| Formula | Symmetry | System | Functional | Remark | Result |
|---|---|---|---|---|---|
| GeSb2Se2Te2 | I-4m2 | - | PET-OMAD-S (machine-learned potential) | - | formation energy from the elements -0.1 eV atom⁻¹ |
| Cs2NaLaCl6 | P4/mmm | P4/mmm order with 33% unlike pairs | PBEsol | - | relative energy E_rel (reference: Fm3̄m ordering) 50.75 meV per atom |
| zinc-blende GaSb | F-43m | +3% uniaxial strain along [111] | PBE | - | volume per atom 31 Å3/atom |
| AlC2N | P2221 | - | rSCAN | - | harmonic average of the effective mass of holes over crystal directions 0.513 m₀ |
| HfSnS4 | - | sheet, +4.5% uniaxial strain along a shortest lattice vector | PET-MAD-S 1.6 (machine-learned potential) | - | strain energy 16.43 meV per atom; uniaxial membrane stress (negative in compression) 2.924 N/m |
| MgZn₂O₃ | Cmc2₁ | Cmc21 chemical order, 56% hetero-pairs | rigid-ion Morse (force field) | - | volume per atom 12 Å3/atom |
| Mg₆CdZnO₈ | C2/m | - | PBE | - | formation energy from the elements -2.3 eV atom⁻¹ |
| A15 V₃Ga | Pm3̄n | - | PBE | - | average DOS within approximately ±0.2 eV of the Fermi level 1.836 states/eV per atom; maximum spin magnetic moment on a single atom 0.000 Bohr magnetons |
| B2 ZrRu | Pm3̄m | external pressure of 20 GPa | MS2 | - | average DOS within approximately ±0.2 eV of the Fermi level 0.277 states/eV per atom; average Fermi velocity 7.786 10⁵ m/s |
| wurtzite CdO | - | (112̄0) plane strained biaxially by +3%, remaining dimensions unchanged | PBEsol | - | average nearest-neighbour interatomic distance 2.237 Å; minimum first-shell distance around Cd 2.237 Å; d_max from Cd to its first coordination shell 2.251 Å |
| MoWS₄ | P6̄m2 | - | r2SCAN | doubtful: it includes the strain energy of another functional's geometry | formation energy from the elements -0.9 eV atom⁻¹ |
| LiNbS3 | R3c | at 16 GPa | PET-OMAD-S (machine-learned potential) | - | enthalpy relative to the R3̄c phase -129.7 meV per atom |